First-principles data

compound  symmetry  case  theory  result
monoclinic C5FeO5  C2/c, #15  -  HSE06+D3  calculated bandgap 4.90 eV
K2Ca2SbBi  P4mm  -  HSE06 hybrid DFT  calculated bandgap 1.74 eV
rhombohedral In5Ga2N7  R3m, #160  -  MACE-MPA-0 (machine-learned potential)  formation energy per atom -0.06 eV per atom
Na4GaCl5  C2/m  -2% biaxial strain in the (001) plane  HSE06 hybrid DFT  calculated bandgap 4.60 eV
monoclinic Ni5Sn  C2/m, #12  spins alternating (010) planes  BEEF-vdW  net spin moment 0.00 μB per atom
rhombohedral In3VO7  R3m, #160  -2% biaxial strain in the (0001) plane  HSE06 hybrid DFT  lattice parameter along the a axis 8.493 Å; lattice constant c 7.686 Å; mass per unit volume 5.264 g cm⁻³; ⟨d_NN⟩ 1.882 Å; shortest In–X distance (X in the first shell) 2.037 Å; longest In–neighbour distance in the first coordination sphere 2.281 Å
Mg3Zn3S2Se4  P3m1  at 2 GPa  HSE06 hybrid DFT  calculated E_g (direct) 2.989 eV; harmonic mean of the directional hole effective masses 0.467 m_0
orthorhombic Mg2AlSi2  Immm, #71  -0.8% uniaxial strain along [010]  v2-sregTM  electronic density of states near the Fermi level (within about 0.2 eV) 0.336 states/eV per atom